Computed values

Within r2SCAN+rVV10, the (110) surface of C6H8CdN10O4 (C2/c) (ending in H over N) is found to have an occupied surface-state energy relative to the VBM of 0.35 eV, a bulk CBM minus lowest unoccupied surface-state energy of 0.17 eV and an isotropic part of the surface stress tensor (positive for tension) of 0.2 N/m. The (100) surface of CuAlTeO6 (P42nm) (ending in 3 O over CuAlTe, pattern: 2 of 2 that end so) was studied in r²SCAN, where its occupied surface-state energy relative to the VBM equals 0.26 eV, its bulk CBM minus lowest unoccupied surface-state energy equals 0.17 eV and its isotropic part of the surface stress tensor (positive for tension) equals 2.5 N/m. The (10-12) surface of Ba3Hf2TiO9 (P-3m1) (ending in half a plane of O over Ba3Hf2TiO3) was studied in r²SCAN, where its occupied surface-state energy relative to the VBM equals 0.52 eV and its isotropic part of the surface stress tensor (positive for tension) equals -0.1 N/m. The (010) surface of Sr2In2O5 (C2/m) (ending in Sr2In2O5 over Sr2In2O5) was studied in r²SCAN, where its occupied surface-state energy relative to the VBM equals 0.20 eV and its isotropic part of the surface stress tensor (positive for tension) equals 1.9 N/m. Within r²SCAN, the (010) surface plane of triclinic samarium borate (terminated by O over O and Sm) (remark: 4f levels left out) is found to have an occupied surface-state energy relative to the VBM of 0.62 eV, a bulk CBM minus lowest unoccupied surface-state energy of 0.58 eV and an isotropic part of the surface stress tensor (positive for tension) of 1.5 N/m. Within r²SCAN, the (110) surface plane of orthorhombic SrAlB3O7 (No. 67) (terminated by half a plane of BO over O) is found to have an occupied surface-state energy relative to the VBM of 0.65 eV, a bulk CBM minus lowest unoccupied surface-state energy of 0.27 eV and an isotropic part of the surface stress tensor (positive for tension) of -0.7 N/m. Within r²SCAN, the (112) surface plane of tetragonal CaZr(AsO4)2 (No. 119) (terminated by 2 O over O) is found to have an occupied surface-state energy relative to the VBM of 0.90 eV, a bulk CBM minus lowest unoccupied surface-state energy of 0.32 eV and an isotropic part of the surface stress tensor (positive for tension) of -0.8 N/m. The (110) surface plane of orthorhombic perovskite lanthanum indate (terminated by O (out of LaO) over half a plane of O, La (out of LaO) and O) was studied in r²SCAN, where its occupied surface-state energy relative to the VBM equals 0.24 eV, its bulk CBM minus lowest unoccupied surface-state energy equals 0.32 eV and its isotropic part of the surface stress tensor (positive for tension) equals -0.2 N/m. Within r²SCAN, the (100) surface plane of tetragonal Ba3Sc2O5F2 (No. 139) (terminated by Ba3Sc2O5F2 over Ba3Sc2O5F2) is found to have an occupied surface-state energy relative to the VBM of 0.22 eV, a bulk CBM minus lowest unoccupied surface-state energy of 1.26 eV and an isotropic part of the surface stress tensor (positive for tension) of 1.1 N/m. The (110) surface plane of monoclinic Ba2Al2S5 (No. 15) (terminated by S over Ba) was studied in r2SCAN+rVV10, where its occupied surface-state energy relative to the VBM equals 0.86 eV, its bulk CBM minus lowest unoccupied surface-state energy equals 0.28 eV and its isotropic part of the surface stress tensor (positive for tension) equals 0.3 N/m. Within r2SCAN+rVV10, the (001) surface of C2H20CuLi2N6O22P6 (P-1) (ending in H (out of LiH) over HN (out of HNO), H (out of CH), N, C (out of CH), O (out of HNO), H, Li (out of LiH) and HN) is found to have an occupied surface-state energy relative to the VBM of 0.15 eV and an isotropic part of the surface stress tensor (positive for tension) of -0.2 N/m. Within r2SCAN+U, the (110) surface plane of cubic NiO (nickel oxide) (No. 225) (terminated by NiO over NiO) is found to have an occupied surface-state energy relative to the VBM of 0.72 eV, a bulk CBM minus lowest unoccupied surface-state energy of 1.21 eV and an isotropic part of the surface stress tensor (positive for tension) of 2.4 N/m.